Computed values

Formula & Symmetry & Case & Functional & Remark & Result \\
\hline
alpha-Bi$_2$Te$_3$ & - & sodium interstitial, Δμ$_i$ = 0 for all elements, relative to the elemental phases & DFT-HSE06 & a lower state may be missing; not checked against measurements & defect formation energy at mid-gap -1.12 eV; favoured charge state with the Fermi energy at the middle of the band gap 1 e; formation energy E$_f$ of the defect with charge +1 for a Fermi level at the top of the valence band -1.56 eV \\
ordered Ga$_{0.5}$Al$_{0.5}$Sb & P$\bar{4}$m2 & hafnium on the gallium site, chemically ordered alloy, elemental reservoirs (Δμ$_i$ = 0 for all species) & r2SCAN+rVV10 with HSE06 band edges & not checked against measurements & defect formation energy at mid-gap 1.28 eV; favoured charge state with the Fermi energy at the middle of the band gap 1 e \\